Computed values

Task: estimate the r²SCAN result for monoclinic In2BAlSb4 [Pm, monoclinic].
Answer: average distance from the B site to its 4 nearest neighbors 2.452 angstrom

Q: What does r²SCAN give for monoclinic B8P5Sb3 [Pm, monoclinic]?
A: The average distance from the B site to its 4 nearest neighbors is 2.087 angstrom.

Task: estimate the HSE06 result for monoclinic B3AlP3Sb [Cm, monoclinic].
Answer: average distance from the B site to its 4 nearest neighbors 2.092 angstrom